First-principles data

Calculations on Lu₄S₄TeSe (C2/m) with HSE06 hybrid DFT yield a calculated band gap of 2.55 eV. With DFT (PBEsol), we obtain for sodium silver antimonide (Na₃Ag₃Sb₂) (R3̄m) (+1% [0001] uniaxial strain) an energy relative to the unstrained cell of 0.326 meV/atom and a uniaxial stress, positive in tension of 0.414 GPa.